{"compound": "Al₃La₃Mn₂O₁₂", "space_group": "R3, #146", "method": "r²SCAN", "remark": "the magnetic order is undecided", "magnetic moment [μB per atom]": 0.1}
{"compound": "eta2-AlCu", "method": "r²SCAN", "magnetic moment [μB per atom]": 0.0}
{"compound": "Li2ZnTiO4", "space_group": "Pc", "method": "r²SCAN", "magnetic moment [μB per atom]": 0.0}
{"compound": "double perovskite LaMgNaO₆W", "space_group": "C2/m, #12", "method": "r²SCAN", "magnetic moment [μB per atom]": 0.0}
{"compound": "Cs₃CuO₃", "space_group": "P6₃/m, #176", "method": "r²SCAN", "magnetic moment [μB per atom]": 0.0}
{"compound": "HgMg₂", "space_group": "Pnma, #62", "method": "GGA-PBE", "magnetic moment [μB per atom]": 0.0}
{"compound": "LiCoP3O9", "space_group": "P212121", "method": "r²SCAN+U", "remark": "the magnetic order is undecided", "magnetic moment [μB per atom]": 0.2}
{"compound": "CuSiTb", "space_group": "P6₃/mmc, #194", "method": "GGA-PBEsol", "remark": "4f moments left out", "magnetic moment [μB per atom]": 0.0, "lab value": "CuSiTb (AlB2 type, P6/mmm): saturation moment per atom = 2.43 μB"}
{"compound": "Ac₂NiO₆Tc", "space_group": "P2/c, #13", "method": "r²SCAN+U", "magnetic moment [μB per atom]": 0.0}
{"compound": "ReSeBr3", "space_group": "C2/m", "method": "r²SCAN+rVV10", "magnetic moment [μB per atom]": 0.0}
{"compound": "Ge₂Mn₂P", "space_group": "P-4c2, #116", "method": "GGA-PBE", "magnetic moment [μB per atom]": 0.2}
{"compound": "La₃NiO₈SrZn", "space_group": "P4mm, #99", "method": "r²SCAN+U", "remark": "the magnetic order is undecided", "magnetic moment [μB per atom]": 0.1}
{"compound": "HgSr₃", "space_group": "Pnma, #62", "method": "GGA-PBE", "magnetic moment [μB per atom]": 0.0}
{"compound": "O₄TiZn₂", "space_group": "Imma, #74", "method": "GGA-PBE", "magnetic moment [μB per atom]": 0.0}
{"compound": "C₄UW₄", "space_group": "I4/m, #87", "method": "GGA-PBE", "magnetic moment [μB per atom]": 0.1}
{"compound": "Ba3LaCu3O8", "space_group": "I4mm", "method": "r²SCAN", "magnetic moment [μB per atom]": 0.0}
{"compound": "CuSiTi", "space_group": "P-62m, #189", "method": "r²SCAN", "magnetic moment [μB per atom]": 0.0}
{"compound": "BeHf₄N₅", "space_group": "R3m, #160", "method": "r²SCAN", "magnetic moment [μB per atom]": 0.0}
{"compound": "F₆HNS₂", "space_group": "P1, #1", "method": "rev-vdW-DF2", "magnetic moment [μB per atom]": 0.0}
{"compound": "MoN", "space_group": "R-3m, #166", "method": "r²SCAN", "magnetic moment [μB per atom]": 0.0}
{"compound": "CsIn5Te8", "space_group": "I-4", "method": "r²SCAN", "magnetic moment [μB per atom]": 0.0}
{"compound": "Ba5In4Te4S7", "space_group": "Imm2", "method": "r²SCAN", "magnetic moment [μB per atom]": 0.0}
{"compound": "MnCuGa", "space_group": "P63/mmc", "method": "r²SCAN", "magnetic moment [μB per atom]": 0.0}
{"compound": "Cr₂Mn₂Se₆V", "space_group": "R-3, #148", "method": "r²SCAN", "magnetic moment [μB per atom]": 1.2}